DFT results

Q: What does LAK on r2SCAN geometries give for an O atom (bonded to 2 Ga and 1 Zn; to 3 Ga and 1 Zn without the defect; 2.58 Å from the defect) at an O vacancy holding one H (charge +1; as H on metal; the missing O was bonded to 2 Ga and 2 Zn; nearest metals Ga at 1.9 Å, Zn at 2.0 Å, Zn at 2.3 Å, Ga at 2.4 Å and Ga at 3.2 Å) in amorphous Ga-Zn mixed oxide with a molar Ga-to-Zn ratio of 5:1 (remark: such values missed their lab check; a learned potential made the glass)?
A: The ¹⁷O quadrupole coupling constant (C_Q) is 4.63 MHz.

Q: What does r2SCAN meta-GGA give for an O atom (bonded to 1 In and 3 Zn; 3.59 Å from the defect) at interstitial H (charge -1; as a hydroxyl; nearest metals Zn at 2.5 Å, Zn at 2.5 Å, Zn at 2.7 Å, Zn at 3.2 Å and Zn at 3.6 Å) in amorphous InGaZnO4 of low density (5.53 g/cm³) (remark: such values missed their lab check; a learned potential made the glass; it may ionize in a larger cell; metals trap two of the electrons, and in HSE06 such forms are almost never as stable as charge +1; includes a lasting rearrangement of the glass)?
A: The ¹⁷O quadrupole coupling constant (C_Q) is -1.22 MHz and the asymmetry ηQ of the quadrupole coupling tensor is 0.19.

Q: What does HSE06 on r2SCAN geometries give for an O atom (bonded to 2 In and 1 Ga; 3.28 Å from the defect) at an O vacancy holding one H (charge -1; as H on metal; the missing O was bonded to 2 In and 1 Ga; nearest metals In at 1.8 Å, In at 2.1 Å, Ga at 2.1 Å, In at 3.7 Å and Ga at 3.7 Å) in amorphous In-Ga mixed oxide with a molar In-to-Ga ratio of 1:1 (remark: such values missed their lab check; a learned potential made the glass; metals trap two of the electrons, and in HSE06 such forms are almost never as stable as charge +1)?
A: The ¹⁷O quadrupole coupling constant (C_Q) is 5.29 MHz.

Q: What does HSE06 on r2SCAN geometries give for an O atom (bonded to 1 In and 2 Ga at 1.87 to 2.11 Å) (the lower in coupling of 2 such) in amorphous In-Ga oxide (In:Ga = 1:5) (defect-free, quenched sample 1) (remark: such values missed their lab check; a learned potential made the glass)?
A: The ¹⁷O quadrupole coupling constant (C_Q) is 4.42 MHz.